{"formula": "La3Co3Cu", "sg": "No. 63", "xc": "r²SCAN", "average Bader volume of La [Å3]": 23.8, "average Bader volume of Co [Å3]": 18.8, "average Bader volume of Cu [Å3]": 18.5}